When cleavage of chlorine from surface-bound AlClF, with AlF and Cl both staying adsorbed, on Al₃Ti(110) terminated by aluminum is calculated with harmonic transition-state theory on optB88-vdW//rev-vdW-DF2 (remark: the same calculation in rev-vdW-DF2 missed its lab check on barriers), the log10 of the forward rate constant in s⁻¹ (200 °C) is 8.0, the log10 of the forward rate constant in s⁻¹ (300 °C) is 8.9, the log10 of the forward rate constant in s⁻¹ (400 °C) is 9.5 and the log10 of the backward rate constant in s⁻¹ (300 °C, per site at unit coverages) is 12.3. When the reaction SiCl2OH* → SiCl2* + OH* on Si-terminated hexagonal MoSi2(10-11) is calculated with harmonic transition-state theory on RPBE//rev-vdW-DF2, the log10 of the forward rate constant in s⁻¹ (200 °C) is 11.5, the log10 of the forward rate constant in s⁻¹ (300 °C) is 11.7, the log10 of the forward rate constant in s⁻¹ (400 °C) is 11.9 and the log10 of the backward rate constant in s⁻¹ (300 °C, per site at unit coverages) is 10.8.